At the r²SCAN+rVV10 level, a gain peak (mostly the symmetric N-H stretch of hydrogen-bonded NH2 bonded to Ru and Si) in the infrared difference spectrum (after less before, reacting groups only, field normal to the surface, 20 cm-1 line width) of the step Ru(dmbd)(CO)3 → Ru(dmbd)(CO)2* + CO (dmbd = 2,3-dimethylbutadiene) on β-Si3N4(0001) with 6.0 NH2 and 6.0 NH per nm² (1.5 nm² cell) (remark: not checked against measurements; the product may have lower forms) shows an IR band strength gained per cell, quoted for a single line with the same peak height of 11 km/mol.
According to DFT-PBEsol, α-PbO$_2$-type TiO$_2$ with 1 B and 1 Ta both substituting for Ti per 16 formula units (most stable configuration found, fully relaxed cell) (remark: the same calculation in r2SCAN+rVV10 missed its lab check; the rutile cell can't hold a distortion that may lower it; these methods wrongly put other TiO2 phases below rutile; the α-PbO2-type cell's phonons weren't tested) has an energy relative to rutile of -5.8 meV per formula unit.
According to r²SCAN on HSE06 geometries, a substitutional Mn impurity at the Hf site (Mn$_\text{Hf}$) in ordered Hf$_{0.5}$Zr$_{0.5}$O$_2$ in No. 7 (ferroelectric orthorhombic phase with alternating (001) planes of Hf and Zr, q = -2, S = 5/2, near-C1 symmetry) has a summed spin population Σρ(Hf) of 0.02 electrons, a summed spin population Σρ(Mn) of 4.62 electrons, a summed spin population Σρ(O) of 0.32 electrons and a summed spin population Σρ(Zr) of 0.04 electrons.
At the DFT-PBEsol level, the band of the antisymmetric deformation of CH3 bonded to C (mixed with the antisymmetric deformation of CH3 bonded to N; scissor of CH2 bonded to C and N; 5 modes per cell) at the reacting site before the step (O)2Hf(NEtMe)2* + H2O → (O)2Hf(NEtMe)(OH)* + HNEtMe (earlier: Hf(NEtMe)4 binds at O-H and loses NEtMe as HNEtMe, then the grafted group loses NEtMe as HNEtMe to another O-H) on amorphous SiO$_2$ with 4.1 OH/nm² (cell covering 1.5 square nanometres) (remark: not checked against measurements; one small patch, and a learned potential made the glass; rough, from few k-points) shows an IR intensity per cell summed over both in-plane directions of 46 km/mol.
At the RPBE on r²SCAN geometries level, substitutional Re on the Ir site in amorphous Ir$_{45}$Ta$_{55}$ (averaged over sites) (remark: the same calculation in r2SCAN missed its lab check; a learned potential made the glass; only 2 sites gave a value; sites were chosen for an easy hop of the host's atom) shows a Q − Q$_{self}$ for the vacancy hop, with Ir as the self-diffusing atom (barrier difference less binding) of 0.03 eV.
According to ωB97M-V/C-PCM//B3LYP-D4, the aqueous cleavage of the W-O bond of WO2(OH)-OWO2OH (a cluster model of WO3) by H3PO4 (3 further explicit waters, etchant at 1 mol/L, a path on which the metal first binds the new group) (remark: this method missed its lab check; includes the metal's uptake of water; the metal may hold too few waters; forms with a further bridge, which can be much lower, were left out) has a Gibbs free energy of the intermediate (bond intact, new non-water ligand on the metal) relative to the separated reactants at 25 °C of -90.6 kJ mol⁻¹, a Gibbs energy of the W–O cleavage transition state (TS2) at 25 °C measured from the reactants at infinite separation of -18.5 kJ mol⁻¹ and a ΔG$_{PC}$ relative to isolated reactants (T = 25 °C) of -45.9 kJ mol⁻¹.
According to DFT-r2SCAN, a periodically ordered alloy containing 1 Os_Mo per 16 Mo lattice sites in Mo in No. 229 (uncharged Mo$_{15}$Os ordered cell, symmetry Pm-3m, pulled along [100] under uniaxial stress) has a transverse strain ε$_⊥$ orthogonal to [010] and the load under an applied tensile strain of 12.5% of -3.5 %, a transverse strain ε$_⊥$ orthogonal to [010] and the load under an applied tensile strain of 13.8% of -4.0 % and a transverse strain ε$_⊥$ orthogonal to [010] and the load under an applied tensile strain of 15% of -4.6 %.
At the TASK level, C_O-H complex near the a-Al$_2$O$_3$/a-InGaZnO$_4$ interface (6.9 Å into the a-InGaZnO$_4$ from interface 1) (remark: one site in one model; shallow levels aren't counted; the passivant doesn't stay bonded at the defect; includes a wider rearrangement of the stack; its depth differs with its charge) shows an only stable charge state within the gap of amorphous InGaZnO$_4$ of 7 e.